monoclinic Zr3Si3N8 [Pm, #6] was studied in PW91 (remark: doubtful: it includes the strain energy of another functional's geometry), where its enthalpy of formation equals -1.13 eV/atom.
Within GGA-PBE, MnFeTi4O8 [F-43m] (remark: doubtful) is found to have a calculated energy gap of 0.00 eV.
monoclinic ZnSiS3 [Cc, #9] was studied in MACE-MPA-0 (machine-learned potential), where its bulk modulus B equals 39 GPa.
monoclinic CuTe2I [P21/c, #14] was studied in HSE, where its calculated minimum direct energy gap equals 1.642 eV. Experimentally, CuTe2I (P21/c) has an optical gap of 1.2 eV (single crystal, 298 K, spectral reflectance).
The neutral Ge self-interstitial (Ge(i)) in trigonal Sn2GeSi9 [P31m, #157] (36-atom cell) was studied in GGA-PBEsol, where its calculated gap between the highest occupied and lowest unoccupied levels equals 0.000 eV.
Within SevenNet-0 (machine-learned potential), Sc2AlGaO6 [Cm] is found to have a Voigt–Reuss–Hill shear modulus of 65.22 GPa, an aggregate Young's modulus Y (VRH) of 170.1 GPa, a maximum zone-centre vibrational frequency of the computational cell of 719.2 1/cm, an E_mix (ref. ScAlO3 and ScGaO3, both C2/m) of 3.521 meV/atom, a Hill-averaged Poisson ratio of 0.304 and a polycrystalline longitudinal elastic wave velocity vl of 7.655 km/s.
A substitutional Al impurity at the Cd site (Al(Cd)) (site 1 of 3) in trigonal ordered Cd0.75Zn0.25Se [P3m1, #156] (8.33% Al) was studied in GGA-PBEsol, where its a equals 4.208 Å, its unit-cell edge length c equals 13.93 Å, its average of the 4 shortest interatomic distances from the doping site equals 2.440 Å and its lattice volume change on a per-atom basis equals -0.227 %.
Within GGA-PBEsol, the (001) surface of anatase HfO2 [I41/amd] (10.5 Å film) is found to have a VBM depth below vacuum of 5.97 eV.